The band of the bend of CH bonded to two C and Zr (mixed with the rock of CH3 bonded to N; the 3rd highest in wavenumber of 6 such; 2 modes per cell) at the reacting site after the step O-SiMe3* + ZrCp(NMe2)3 → O-Zr(C5H5)(NMe2)2* + SiMe3(NMe2) (earlier: SiMe3(NMe2) binds at O-H and loses NMe2 as HNMe2) on alpha-cristobalite SiO₂ (101) surface carrying 4.9 × 10¹⁴ single silanols/cm² (1.6 nm² surface cell) was studied in rev-vdW-DF2 (remark: not checked against measurements; the product may have lower forms), where its integrated IR absorption intensity per cell, polarised along the surface normal equals 1.1 km/mol.
The band of the antisymmetric C-H stretch of CH3 bonded to N (the higher in wavenumber of 2 such; 3 modes per cell) at the reacting site after the step N-H* + Hf(NEtMe)4 → N-Hf(NEtMe)3* + HNEtMe on Si(100)-(2×1), with one NH2 and one H on each dimer, and every NH2 on the same side of the row (1.2 nm² cell) was studied in r²SCAN+rVV10 (remark: not checked against measurements; the product may have lower forms), where its integrated IR absorption intensity per cell, polarised along the surface normal equals 16 km/mol.
Within rev-vdW-DF2, the band of the antisymmetric C-H stretch of CH3 bonded to N (the higher in wavenumber of 2 such; 2 modes per cell) at the reacting site before the step N-Hf(NH2)(NMe2)2* + NH3 → N-Hf(NH2)2(NMe2)* + HNMe2 (earlier: Hf(NMe2)4 binds at N-H and loses NMe2 as HNMe2, then NH3 replaces the grafted group's NMe2 with NH2, releasing HNMe2) on (0001)-oriented β-Si₃N₄ with 6.0 NH₂ and 6.0 NH surface species per nm² (1.5 nm² surface cell) (remark: not checked against measurements) is found to have an integrated IR absorption intensity per cell, polarised along the surface normal of 4.0 km/mol.